DFT results

Q: What does DFT (PBEsol) give for Fr6O2IBr (P-6m2)?
A: The hole effective mass mh* harmonically averaged over directions is 1.620 m0, the Hill-averaged shear modulus GH is 4.56 GPa, the Young's modulus E in the Hill approximation is 12.12 GPa, the Γ-point frequency of the computational cell's topmost phonon branch is 301.9 cm^-1, the mixing energy relative to Fr3OI and Fr3OBr in the P63/mmc structure is 1.703 meV per atom and the Poisson's ratio (Voigt–Reuss–Hill average) is 0.329.

Q: What does DFT (PBEsol) give for AgSr2O2Cl (R-3m) (remark: doubtful)?
A: The hole effective mass mh* harmonically averaged over directions is 5.097 m0.

Q: What does HSE06 hybrid DFT give for Ca5Sr3N4F4 (Cm) (remark: doubtful)?
A: The hole effective mass mh* harmonically averaged over directions is 2.343 m0.

Task: estimate the optPBE-vdW result for PbCaBa2Se4 (P2/m) (remark: doubtful).
Answer: hole effective mass mh* harmonically averaged over directions 0.627 m0

Task: estimate the DFT (PBEsol) result for MgCd2HgTe4 (I-42m).
Answer: hole effective mass mh* harmonically averaged over directions 0.165 m0, Hill-averaged shear modulus GH 13.34 GPa, Young's modulus E in the Hill approximation 36.00 GPa, C11 50.37 GPa and C12 34.46 GPa

Task: estimate the r2SCAN+D3(BJ) result for ZnCdMg2O4 (R3m).
Answer: hole effective mass mh* harmonically averaged over directions 1.170 m0

Task: estimate the rVV10 result for Mo3S2SeTe3 (Cm).
Answer: hole effective mass mh* harmonically averaged over directions 1.168 m0, Hill-averaged shear modulus GH 21.14 GPa, Young's modulus E in the Hill approximation 55.10 GPa and Poisson's ratio (Voigt–Reuss–Hill average) 0.303

Task: estimate the DFT (PBEsol) result for yttrium fluoroselenide (P-6m2).
Answer: hole effective mass mh* harmonically averaged over directions 0.444 m0, Hill-averaged shear modulus GH 51.14 GPa, Young's modulus E in the Hill approximation 131.2 GPa, C11 189.9 GPa and C12 99.37 GPa

Task: estimate the DFT (PBEsol) result for K2Fr4I5Br (C2/m) (remark: doubtful).
Answer: hole effective mass mh* harmonically averaged over directions 1.229 m0

Q: What does MS0 give for ZnHg2Pb3S6 (P3m1)?
A: The hole effective mass mh* harmonically averaged over directions is 0.301 m0.

Task: estimate the TASK result for As4Se3SBr4 (Cm).
Answer: hole effective mass mh* harmonically averaged over directions 1.569 m0

Task: estimate the revTPSS result for titanium orthosilicate (Cmmm).
Answer: hole effective mass mh* harmonically averaged over directions 1.748 m0

Q: What does SCAN+rVV10 give for InB4N5 (Imm2)?
A: The hole effective mass mh* harmonically averaged over directions is 1.013 m0.

Q: What does r2SCAN+D3(BJ) give for Al4TeSe3At4 (P1) (remark: doubtful)?
A: The hole effective mass mh* harmonically averaged over directions is 0.598 m0.

Q: What does r2SCAN+D3(BJ)-ATM give for ZrKSbO5 (C2/c) (remark: doubtful)?
A: The hole effective mass mh* harmonically averaged over directions is 0.756 m0.

Task: estimate the HSE06 hybrid DFT result for K2CuIrH6 (P-3m1) (remark: doubtful).
Answer: hole effective mass mh* harmonically averaged over directions 1.650 m0